DFT results

With r2SCAN+rVV10 with HSE06 band edges, we obtain for a PbO(100)/CaMg2N2(0001) junction a valence band offset of PbO with respect to CaMg2N2 of -1.81 eV and a conduction band offset of PbO with respect to CaMg2N2 of -2.22 eV.

With a dielectric-dependent hybrid + spin-orbit coupling, we obtain for the BaxSr1−xTiO3 (x = 0.5)/NaxAg1−xTaO3 (x = 0.5) heterojunction, coherently strained to (001)-oriented K0.5Ag0.5TaO3 a valence band offset of Ba0.5Sr0.5TiO3 with respect to Na0.5Ag0.5TaO3 of -0.00130 eV, a calculated energy gap of Ba0.5Sr0.5TiO3 of 3.28 eV and a calculated energy gap of Na0.5Ag0.5TaO3 of 3.62 eV.

With r2SCAN+rVV10, we obtain for TaV [Pm-3m, #221] a mass per unit volume of 12.13 g/cm^3, an energy relative to competing phases of 101 meV atom⁻¹, a cohesive energy Ec of 6.64 eV atom⁻¹ and a density of states at the Fermi level of 1.41 per eV per atom.

With r2SCAN+rVV10, we obtain for the BaS(100)/RbLaSe2(10-14) interface an ideal work of separation of 0.878 J/m^2, a minimum interfacial distance of 2.99 Å and an interface dipole of -0.516 eV.

With r2SCAN+rVV10, we obtain for the Ca2Ta2O7(110)/cubic ZrO2(110) interface an ideal work of separation of 1.65 J/m^2, a minimum interfacial distance of 1.97 Å and an interface dipole of 0.377 eV.

With r2SCAN+rVV10, we obtain for the PtCoO2(01-12)/ScAuSn(110) interface a minimum interfacial distance of 1.99 Å and an interface dipole of 0.622 eV.

Calculations on a CaB2O4(001)/CaS(100) junction with r2SCAN+rVV10 with HSE06 band edges yield a valence band offset of CaB2O4 with respect to CaS of -2.17 eV and a conduction band offset of CaB2O4 with respect to CaS of 1.65 eV.

With r2SCAN+rVV10, we obtain for the Bi2GeO5(100)/ZnSe(110) interface an ideal work of separation of 0.974 J/m^2, a minimum interfacial distance of 1.95 Å and an interface dipole of -0.587 eV.

With r2SCAN+rVV10, we obtain for the Ca(100)/LiBr(100) interface (remark: this method failed a lab check: work of separation) an ideal work of separation of 0.471 J/m^2.

Calculations on a ZnWO4(010)/trigonal La2O3(0001) junction with r2SCAN+rVV10 with HSE06 band edges yield a valence band offset of ZnWO4 with respect to La2O3 of -1.17 eV and a conduction band offset of ZnWO4 with respect to La2O3 of -2.10 eV.

With DFT (r2SCAN), we obtain for HfMoN [P4/nmm, #129] a first-step aluminum uptake by weight of starting material of 1.4 %.

With r2SCAN+rVV10 with HSE06 band edges, we obtain for a MgAl2O4(111)/Ca2SnO4(010) junction a valence band offset of MgAl2O4 with respect to Ca2SnO4 of -1.10 eV and a conduction band offset of MgAl2O4 with respect to Ca2SnO4 of 1.70 eV.

Calculations on 1L SnSe2/PdBi2 with r2SCAN+rVV10 with HSE06 band edges (remark: this method failed a lab check: a barrier's change between two contacts, against spectra) yield a Schottky barrier to the conduction band of 0.0622 eV and a Schottky barrier to the valence band of 1.37 eV.

With r2SCAN+rVV10, we obtain for the Li(100)/PrMg(100) interface an ideal work of separation of 1.12 J/m^2, a minimum interfacial distance of 2.69 Å and a contact potential difference V_CPD of -0.457 eV.

With r2SCAN+rVV10, we obtain for the ScAl3(100)/TiN(100) interface an ideal work of separation of 1.42 J/m^2, a minimum interfacial distance of 2.12 Å and a contact potential difference V_CPD of 0.895 eV.

Calculations on NbO2(101) contacted by Pt(111) with r2SCAN+rVV10 with HSE06 band edges (remark: this method failed a lab check: a barrier's change between two metals on one substrate) yield a Schottky barrier to the conduction band of 0.352 eV and a Schottky barrier to the valence band of 1.17 eV.